Relaxed structures from a DFT study of F on C's site next to Mg on Si's site in SiC (P63mc); 4H polytype, on the Si site with 4 C at 1.88 to 1.89 Å and the C site with 4 Si at 1.88 to 1.90 Å

They can include metastable forms, forms that only their symmetry keeps from distorting, and reference structures, such as a clean host or a free molecule. Many lattices were held, and may come from another functional. Learned potentials proposed many of the starting structures, and made any amorphous part.

A supercell with the defect (79 C, 1 F, 1 Mg and 79 Si atoms, charge +1), relaxed in r2SCAN:
160
Lattice="-6.1558 10.6622 0 7.6948 -2.6655 -10.0772 -12.3116 -5.3311 0" pbc="T T T"
Si -4.615 -2.672 -10.059
Si -1.511 -2.684 -10.07
Si 0.045 -0.007 -10.073
Si 4.589 2.637 -10.071
Si 1.549 2.668 -10.074
Si 3.032 5.327 -10.074
Si -6.45 -0.151 -9.969
Si -2.785 -0.147 -9.964
C -6.159 -5.327 -8.192
C -3.08 -5.33 -8.192
C -7.698 -2.666 -8.188
C -4.617 -2.664 -8.187
C -1.537 -2.665 -8.188
C 1.537 -2.67 -8.193
C 4.612 -2.663 -8.188
C -9.242 0.003 -8.19
C -6.152 0.009 -8.19
C -3.084 0.01 -8.185
C 0.003 0.001 -8.19
C 3.076 0 -8.191
C -10.782 2.667 -8.188
C -7.702 2.665 -8.193
C -1.535 2.667 -8.188
C 1.542 2.666 -8.187
C -6.156 5.324 -8.196
C -3.08 5.324 -8.194
C -0.003 5.332 -8.19
C -4.618 2.642 -8.037
Si -4.619 -6.217 -7.565
Si -6.159 -3.559 -7.556
Si -3.074 -3.561 -7.555
Si 0.006 -3.571 -7.56
Si -4.618 -0.9 -7.554
Si 1.542 -0.897 -7.56
Si 4.614 -0.889 -7.563
Si -9.238 1.787 -7.564
Si -0.002 1.785 -7.555
Si 3.069 1.771 -7.554
Si -7.69 4.442 -7.563
Si -4.618 4.419 -7.552
Si -1.546 4.444 -7.559
Si 1.527 4.442 -7.556
Si -3.082 7.097 -7.569
Si -0.007 7.107 -7.566
Si -7.728 -0.9 -7.538
Si -1.509 -0.904 -7.534
Si -6.151 1.809 -7.537
Si -3.086 1.81 -7.534
C -7.698 -6.215 -5.667
C -9.236 -3.554 -5.664
C -3.081 -3.552 -5.667
C -6.158 -3.547 -5.666
C -10.776 -0.887 -5.661
C -7.699 -0.885 -5.664
C -4.62 -0.878 -5.674
C -1.543 -0.889 -5.658
C 1.531 -0.891 -5.67
C -12.317 1.777 -5.666
C -9.237 1.779 -5.666
C 0.002 1.778 -5.662
C -10.776 4.448 -5.668
C -7.693 4.441 -5.669
C -1.542 4.443 -5.659
C -6.161 7.107 -5.665
C -3.086 7.108 -5.667
C -6.177 1.768 -5.644
C -3.059 1.769 -5.641
C -4.618 4.455 -5.647
Si -6.158 -5.319 -5.054
Si -10.771 2.667 -5.075
Si -4.617 2.665 -5.052
Si -1.552 7.995 -5.076
Si -7.699 -2.664 -5.041
Si -4.616 -2.657 -5.043
Si -1.541 -2.671 -5.037
Si -9.24 0.004 -5.042
Si -6.16 0.006 -5.031
Si -3.077 0.006 -5.03
Si -0.001 0.004 -5.038
Si 3.066 -0.002 -5.048
Si -7.696 2.668 -5.037
Si -1.535 2.665 -5.031
Si 1.538 2.665 -5.037
Si -9.225 5.331 -5.049
Si -6.154 5.331 -5.038
Si -3.084 5.331 -5.041
Si -0.005 5.329 -5.044
Si -4.625 7.996 -5.047
C -9.252 -5.336 -3.169
C -7.698 -2.654 -3.17
C -4.618 -2.655 -3.171
C -9.236 0.007 -3.153
C -0.009 0.001 -3.153
C -13.857 2.667 -3.155
C -10.772 2.67 -3.154
C -4.617 2.665 -3.154
C -9.222 5.327 -3.169
C -4.622 7.995 -3.154
C -10.775 -2.663 -3.148
C -12.311 0.005 -3.143
C -6.158 -0.003 -3.148
C -3.082 0 -3.148
C -7.698 2.667 -3.147
C -1.536 2.671 -3.144
C -12.315 5.347 -3.134
C -6.155 5.332 -3.149
C -3.076 5.335 -3.147
C -7.699 7.995 -3.15
Si -12.315 3.565 -2.753
Si -10.786 -4.442 -2.516
Si -7.741 -4.419 -2.51
Si -12.312 -1.779 -2.516
Si -9.234 -1.776 -2.521
Si -6.156 -1.783 -2.521
Si -3.082 -1.774 -2.514
Si -13.854 0.882 -2.536
Si -10.77 0.886 -2.536
Si -7.69 0.888 -2.523
Si -4.618 0.889 -2.521
Si -1.546 0.891 -2.518
Si -15.407 3.565 -2.543
Si -9.221 3.568 -2.539
Si -6.15 3.556 -2.527
Si -3.08 3.551 -2.526
Si -10.73 6.244 -2.51
Si -7.689 6.22 -2.515
Si -4.62 6.218 -2.524
Si -6.164 8.888 -2.525
F -12.321 3.502 -0.874
C -14.019 6.298 -0.7
C -10.606 6.297 -0.7
C -10.819 -4.442 -0.623
C -12.315 -1.761 -0.622
C -9.251 -1.752 -0.628
C -6.156 -1.786 -0.631
C -13.847 0.889 -0.63
C -10.78 0.9 -0.631
C -7.69 0.89 -0.625
C -4.621 0.89 -0.626
C -1.551 0.903 -0.625
C -15.404 3.569 -0.638
C -9.219 3.57 -0.635
C -6.144 3.56 -0.628
C -3.079 3.551 -0.628
C -7.654 6.218 -0.621
C -4.608 6.222 -0.625
C -9.223 8.915 -0.622
C -6.165 8.894 -0.629
Si -10.778 -2.664 -0.003
Si -7.71 -2.678 -0.018
Si -6.15 -0.016 -0.005
Si -3.08 0.01 -0.002
Si -0.025 0.01 0
Si -4.617 2.657 -0.001
Si -1.539 2.668 -0.001
Si -15.411 5.378 -0.006
Mg -12.313 5.383 -0.023
Si -9.217 5.378 -0.003
Si -10.754 7.986 -0.018
Si -7.703 7.999 -0.004
